Calculations on a hydrogen interstitial defect in alpha-aluminum(III) oxide (charge 0, spin 1/2, about S6 symmetry, nucleus: Al with 6 O at 1.89 to 1.97 Å and 1 H at 1.93 Å, 1.93 Å from the atom with the most spin, mean of 2 alike) with DD-PBE0 on HSE06 geometries (remark: this charge is never the stable one) yield a quadrupole coupling eQVzz/h of ²⁷Al of 0.70 MHz and a net spin on the atom (in its Voronoi cell) of 0.003 electrons.